Simulation summary

At the PBE level, TaNb2Si9C12 (P31m) shows a density of 4.597 g/cm³, a mean distance to the nearest neighbour of 1.926 Å, a lattice constant a of 5.474 Å, a lattice constant c of 10.63 Å, a mean distance from Ta to its 4 nearest neighbours of 2.074 Å and a mean distance from Nb to its 4 nearest neighbours of 2.082 Å.

According to PBE, intermetallic TaNbAl6 (P4/mmm) has a lattice constant a of 3.854 Å and a lattice constant c of 8.601 Å.

At the HSE06 level, a (100)-oriented surface of Pb2SnSe2Te (Imm2) (thickness t = 4.4 Å) shows an electron affinity of 3.3 eV.

At the PBE level, a neutral vacancy on the Ge sublattice (site 1 of 2) in Si2CGe (R3m) (32-atom host supercell, chemical potentials taken from the elemental phases) (remark: doubtful) shows a formation energy of -1.4 eV.

At the PBE level, PdCoOSe (R3m) shows a lattice constant a of 3.173 Å, a lattice constant c of 20.00 Å, a density of 7.437 g/cm³, a mean distance to the nearest neighbour of 2.086 Å and a shortest distance between two atoms of 2.010 Å.

According to r²SCAN, B1 LaAs has a formation energy of -1.8 eV/atom. When it is measured, the formation enthalpy is -73 kcal/mol (NaCl structure).

At the r²SCAN level, a neutral Si vacancy (next to 3 Mo, 5 Si and 2 W) in W2MoSi6 (C2/m) (27-atom cell, from the pure elements) shows a formation energy of 2.8 eV.

According to LDA, SnZnSSe (R3m) has a hole mass (harmonic mean over directions) of 0.378 m_e.

According to r²SCAN, a neutral C interstitial in 3R-CaSi2 (R-3m) (under -1.2% of biaxial strain in the (0001) plane, 48-atom cell, Si-rich) has a formation energy of 2.2 eV.

According to PBEsol, the yttrium indium nitride Y2InN3 (I4/mmm) has a calculated widest gap near the Fermi level of 0.677 eV and a calculated gap between filled and empty levels of 0.677 eV.

According to PBE, a neutral N vacancy (site 1 of 4) in InGa3Al2N6 (R3) (24-atom cell, from the pure elements) (remark: doubtful: it includes the strain energy of another functional's geometry) has a formation energy of 3.7 eV.

According to r²SCAN, a (101)-oriented surface of ruthenium nickel silicide RuNiSi4 (P4/mmm) (thickness t = 9.6 Å) has a calculated band gap of 0.0 eV.

At the LDA level, an ultrathin sheet of Ge4S4Te3Se (remark: doubtful) shows a work function of 4.9 eV.

At the LDA level, a neutral Br vacancy in LiBr (I4/mmm) (under +2% of biaxial strain in the (001) plane, 32-atom cell, Br-rich) shows a formation energy of 5.0 eV.

According to PBE+D3(BJ), a neutral vacancy on the Cu sublattice in CuC2N2S2 (P-1) (supercell of 28 atoms) has a density of states within about 0.4 eV of the Fermi level of 0.350 states/eV per atom.

According to PBEsol, an ultrathin sheet of GeTiO3 has a lattice constant a of 4.988 Å and a height between the outermost atoms of 4.066 Å.